r2SCAN meta-GGA predicts that Rb2PdH6 [Fm-3m] has a Raman shift of the strongest line from 1500 to 3000 cm⁻¹ of 1966 cm-1, a Raman scattering efficiency of the strongest peak in the 1500–3000 cm⁻¹ range of 290.8 10⁻⁹ per cm and steradian, a total Raman dS/dΩ (non-LO modes, 1500–3000 cm⁻¹) of 389.2 10⁻⁹ per cm and steradian and an area of the most intense Raman band in the 1500–3000 cm⁻¹ range as a percentage of the full-spectrum area of 26 %. r2SCAN meta-GGA predicts that β-NaBH4 [P42/nmc] has a Raman shift of the strongest line from 1500 to 3000 cm⁻¹ of 2394 cm-1, a Raman scattering efficiency of the strongest peak in the 1500–3000 cm⁻¹ range of 328.3 10⁻⁹ per cm and steradian, a total Raman dS/dΩ (non-LO modes, 1500–3000 cm⁻¹) of 517.1 10⁻⁹ per cm and steradian and an area of the most intense Raman band in the 1500–3000 cm⁻¹ range as a percentage of the full-spectrum area of 58 %. r2SCAN meta-GGA predicts that NaGaH4 [Cmcm] has a Raman shift of the strongest line from 1500 to 3000 cm⁻¹ of 1909 cm-1, a Raman scattering efficiency of the strongest peak in the 1500–3000 cm⁻¹ range of 433.1 10⁻⁹ per cm and steradian, a total Raman dS/dΩ (non-LO modes, 1500–3000 cm⁻¹) of 998.5 10⁻⁹ per cm and steradian and an area of the most intense Raman band in the 1500–3000 cm⁻¹ range as a percentage of the full-spectrum area of 35 %. r2SCAN meta-GGA gives RbInH4 [I41/a] a Raman shift of the strongest line from 1500 to 3000 cm⁻¹ of 1702 cm-1, a Raman scattering efficiency of the strongest peak in the 1500–3000 cm⁻¹ range of 455.9 10⁻⁹ per cm and steradian, a total Raman dS/dΩ (non-LO modes, 1500–3000 cm⁻¹) of 694.4 10⁻⁹ per cm and steradian and an area of the most intense Raman band in the 1500–3000 cm⁻¹ range as a percentage of the full-spectrum area of 42 %.